{"compound": "Mg2CdZn2Se5", "space_group": "Imm2", "method": "r²SCAN and r²SCAN+rVV10", "remark": "signs depend on the cell's orientation", "ionic contribution to the electro-optic coefficient r13 [pm/V]": 0.33, "ionic contribution to the electro-optic coefficient r51 [pm/V]": 0.25, "ionic contribution to the electro-optic coefficient r23 [pm/V]": 0.01, "ionic contribution to the electro-optic coefficient r42 [pm/V]": -0.01, "ionic contribution to the electro-optic coefficient r33 [pm/V]": 0.09}
{"compound": "melilite-type Ba2ZnGe2O7", "method": "r2SCAN", "remark": "signs depend on the cell's orientation", "ionic contribution to the electro-optic coefficient r41 [pm/V]": 0.74, "ionic contribution to the electro-optic coefficient r63 [pm/V]": 0.20}
{"compound": "Ag3VSe2S2", "space_group": "No. 35", "method": "r²SCAN and r²SCAN+rVV10", "remark": "signs depend on the cell's orientation", "ionic contribution to the electro-optic coefficient r33 [pm/V]": -0.20, "ionic contribution to the electro-optic coefficient r13 [pm/V]": 0.48, "ionic contribution to the electro-optic coefficient r51 [pm/V]": -0.10, "ionic contribution to the electro-optic coefficient r23 [pm/V]": 0.00, "ionic contribution to the electro-optic coefficient r42 [pm/V]": -0.18}
{"compound": "MgZnCo4S8", "space_group": "No. 216", "method": "r2SCAN", "remark": "signs depend on the cell's orientation", "ionic contribution to the electro-optic coefficient r41 [pm/V]": -0.17}
{"compound": "InGa2F9", "space_group": "No. 150", "method": "r2SCAN", "remark": "signs depend on the cell's orientation", "ionic contribution to the electro-optic coefficient r41 [pm/V]": -0.33, "ionic contribution to the electro-optic coefficient r11 [pm/V]": 0.05}
{"compound": "BaSrZn2O2Te2", "space_group": "P3m1", "method": "r2SCAN", "remark": "signs depend on the cell's orientation", "ionic contribution to the electro-optic coefficient r33 [pm/V]": -1.79, "ionic contribution to the electro-optic coefficient r51 [pm/V]": -0.69, "ionic contribution to the electro-optic coefficient r22 [pm/V]": 0.28, "ionic contribution to the electro-optic coefficient r13 [pm/V]": -0.37}
{"compound": "HgIn4P4S", "space_group": "No. 160", "method": "r²SCAN and r²SCAN+rVV10", "remark": "signs depend on the cell's orientation", "ionic contribution to the electro-optic coefficient r22 [pm/V]": 1.68, "ionic contribution to the electro-optic coefficient r51 [pm/V]": 1.66, "ionic contribution to the electro-optic coefficient r13 [pm/V]": 0.02, "ionic contribution to the electro-optic coefficient r33 [pm/V]": 1.43}
{"compound": "CuAlCl4", "space_group": "P-42c", "method": "r2SCAN", "remark": "signs depend on the cell's orientation", "ionic contribution to the electro-optic coefficient r63 [pm/V]": -1.87, "ionic contribution to the electro-optic coefficient r41 [pm/V]": -1.79}